Computed values

Calculations on La2BiTh2O3NTe (Pm) (temperature: 300) with Boltzmann equation in PET-MAD, on a structure that the potential relaxed and DFT didn't yield a MLIP-BTE ⟨κ_lat⟩ at 300 K of 6.15 W/mK, a largest principal value of the lattice thermal conductivity tensor at 300 K (machine learning interatomic potential, phonon BTE) of 9.54 W/mK, a LTC in the most thermally resistive direction at 300 K from the phonon Boltzmann equation with MLIP force constants of 2.19 W/mK, a MLIP-based Boltzmann-transport lattice thermal conductivity anisotropy (highest/lowest direction) at 300 K of 4.35, an average isotopically pure lattice thermal conductivity at 300 K (BTE, machine-learning potential) of 6.20 W/mK and an average phonon linewidth-to-frequency ratio at 300 K from the Boltzmann transport equation with a machine-learned interatomic potential of 1.20 %. With r²SCAN+rVV10, we obtain for a (102)-oriented GeTe3 surface (P4/mmm, No. 123) (remark: perhaps lowered by a distortion) a specific surface energy of 0.25 J/m^2. Calculations on the (100) surface of CaZnTaN3 (Cc) with r2SCAN yield a specific surface energy of 0.96 J/m^2. Calculations on RuRhAl5Si (P-6m2, No. 187) with r2SCAN yield a net magnetic moment μ of 0.00 μ_B/atom. Calculations on K2IrTaO6 (Fm-3m, No. 225) with r2SCAN yield a largest site-resolved magnetic moment of 0.80 μ_B, a magnetisation μ_0M of 0.19 T, a magnitude of the spin polarisation of the Fermi-level density of states of 93 % and a magnetic energy difference ΔE = E_other − E_FM (lowest-energy other order) of 22 meV per magnetic atom. With Boltzmann equation in r²SCAN, we obtain for ScTi(BO3)2 (P2/c, No. 13) (temperature: 300, grain: 20) a mean relative phonon linewidth at 300 K (BTE, r2SCAN) of 1.11 % and an off-diagonal share of the lattice thermal conductivity at 300 K from r2SCAN Boltzmann transport of 4.90 %. With r2SCAN, we obtain for a (101)-oriented ZrNb7 surface (P4/mmm, No. 123) an E_vac − E_F of 3.89 eV. Calculations on Mg2Zn3Ga (P63/mmc) with r²SCAN with the coupling to phonons yield a γ (r2SCAN) of 4.52 mJ/(mol K²).